Calculated properties

Formula & Case & Method & Remark & Infrared band strength per cell for out-of-plane polarisation [km/mol] \\
\hline
α-cristobalite SiO2(101) with 4.9 single silanols per nm² & band of the Si-O stretch of O bonded to Hf and Si (mixed with the Hf-O stretch of O bonded to Hf and Si; one mode per cell) at the reacting site after the step O-HfI3* + H2S → O-HfI2(SH)* + HI (earlier: HfI4 binds at O-H and loses I as HI), 1.6 nm² cell & rev-vdW-DF2 & not checked against measurements; the product may have lower forms & 130 \\